WC gives the CoCu₃Al₄ (110) surface (P4/mmm, no. 123) (thickness t = 10.3 Å) a mean density of states in a window of roughly ±0.2 eV centred on E_F of 0.347 states/eV per atom, an electron spin polarization in an energy window around E_F of -11.07 % and a largest local magnetic moment (spin contribution) of 0.459 Bohr magnetons. DFT-PBEsol gives Sr₂ZnGa₂ (C2/m, no. 12) a lattice constant a of 10.85 Å, a b of 4.714 Å, a unit cell dimension c of 11.21 Å, a density ρ of 4.978 g/cc, an avg. NN distance r_NN of 2.841 Å and a lattice parameter β (conventional cell) of 117.9 °. SCAN predicts that InAgGa₂S₄ (I4/m, no. 87) (remark: doubtful: it includes the strain energy of another functional's geometry) has an energy of mixing ΔE_mix (reference states: InGaS₂ and AgGaS₂, both in space group I4/mcm) of 22.9 meV per atom. rSCAN gives Hf₆TiN₇ (R3̄m, no. 166) a mean density of states in a window of roughly ±0.4 eV centred on E_F of 0.313 states/eV per atom. r2SCAN+D3(BJ)-ATM gives the MgCdSTe (112̄0) surface (R3m, no. 160) (thickness t = 10.8 Å) an E_vac − E_CBM of 3.65 eV. DFT-PBEsol gives the BaAl₂Sn₂ (100) surface (I4/mmm, no. 139) (thickness t = 7.0 Å) (remark: doubtful) a mean density of states in a window of roughly ±0.2 eV centred on E_F of 0.423 states/eV per atom. SevenNet-0 (machine-learned potential) gives CoAuAgSn2 (P3m1) (remark: doubtful: it relaxed to a cell whose proportions differ from the given one's by over 8%) a volume per atom of 20.0 A^3/atom. MACE-MPA-0 (machine-learned potential) gives BaNiSi (P4/nmm) a B_0 of 29 GPa. DFT-r2SCAN gives substitutional P on the O site in antiperovskite Sr₃SnO (Pm3̄m, no. 221) (on 1 of 7 sublattice sites) a lattice constant a of 5.230 Å, a mean distance between the dopant and its 6 nearest neighbours of 2.784 Å and a volumetric strain based on volume per atom of 4.908 %. DFT-r2SCAN gives the AgMnSe₂ (101̄0) surface (P3̄m1, no. 164) (thickness t = 9.8 Å) a surface energy per unit area of 0.41 J m⁻². PBEsol+DMFT gives HfTiAg2 (P4mm) a long-time d-shell moment in the paramagnet (maximum over sites) of 0.109 Bohr magnetons, a maximum short-time (τ = 0) d-shell moment of 1.666 Bohr magnetons and a quasiparticle mass enhancement factor m*/m_b of 1.099. HSE06+D3(BJ) predicts that substitutional Te on the Se site (site 7 of 7) in Sn₃GeSSe₇ (P3m1, no. 156) (on 1 of 28 sublattice sites) (remark: doubtful: it includes the strain energy of another functional's geometry) has a substitution energy E_sub of 0.72 eV. PET-OMAD-S (machine-learned potential) gives the YZr₂Ga (110) surface (Cmcm, no. 63) (thickness t = 12.5 Å) a surface energy per unit area of 1.56 J m⁻². DFT-PBEsol predicts that Ti₂FePt (P4/mmm, no. 123) has a mean density of states in a window of roughly ±0.2 eV centred on E_F of 0.905 states/eV per atom, a mean carrier speed at the Fermi energy of 2.631 10⁵ m/s, a G_H of 56.43 GPa, a modulus of elasticity (Hill average) of 155.3 GPa, an elastic tensor component C11 of 359.1 GPa and an elastic tensor component C12 of 105.0 GPa. DFT-r2SCAN predicts that the tetragonal double perovskite strontium zinc tungstate (100) surface (thickness t = 8.3 Å) has an ionization potential of 5.65 eV. DFT-r2SCAN predicts that AlIn₅Ga₆O₁₈ (P1, no. 1) has a density ρ of 4.738 g/cc, an avg. NN distance r_NN of 1.875 Å, a lattice constant a of 5.870 Å, a b of 5.948 Å, a unit cell dimension c of 15.07 Å and an average distance from In to its 5 nearest neighbors of 2.129 Å. PET-OMat-S (machine-learned potential) predicts that neutral H in an interstitial position in CaMg₈Cu₄ (C2/m, no. 12) (supercell size: 26 atoms, reference: pure elements) has an E_f of -0.22 eV. PET-MAD-S 1.6+D3(BJ) (machine-learned potential) predicts that Fr₃Y₂LuS₆ (C2/m, no. 12) has a G_H of 25.50 GPa, a modulus of elasticity (Hill average) of 63.87 GPa, a highest Gamma-point phonon wavenumber of the calculated cell of 266.5 cm-1, an energy of mixing ΔE_mix (reference states: FrLuS₂ and FrYS₂, both in space group R3̄m) of -0.054 meV per atom, a Poisson's ratio (Voigt–Reuss–Hill average) of 0.252 and a longitudinal sound speed in the polycrystalline material of 3.658 km s⁻¹. vdW-DF-C09 gives Cu₂Cd₃HgGa₂Se₈ (C2, no. 5) (remark: doubtful: it includes the strain energy of another functional's geometry) an energy of mixing ΔE_mix (reference states: CuHg₂GaSe₄ and CuCd₂GaSe₄, both in space group I4̄2m) of 0.224 meV per atom. DFT-PBEsol gives neutral antisite Ga on the Al sublattice (site 3 of 3) in Ga₃Al₃As₄Sb₂ (P3m1, no. 156) (supercell size: 48 atoms, reference: pure elements) an E_f of 0.03 eV. revM11 predicts that K₃NaZn₂Sn₂ (Pm, no. 6) has a calculated largest spacing between adjacent energy levels near the Fermi level of 4.471 eV and a calculated E_gap (HOMO-LUMO) of 4.471 eV. DFT-PBEsol predicts that Y₃ZnGa₂ (P4/mmm, no. 123) (remark: doubtful) has a mean density of states in a window of roughly ±0.2 eV centred on E_F of 0.552 states/eV per atom. r2SCAN-L gives substitutional Al on the Ga site in BiGaTeO₆ (P312, no. 149) (on 1 of 6 sublattice sites) (remark: doubtful: it includes the strain energy of another functional's geometry) a substitution energy E_sub of -3.07 eV. r2SCAN-L gives GaAl₄As₃Sb₂ (I4̄m2, no. 119) a hole effective mass (harmonic mean over directions) of 0.210 m_0.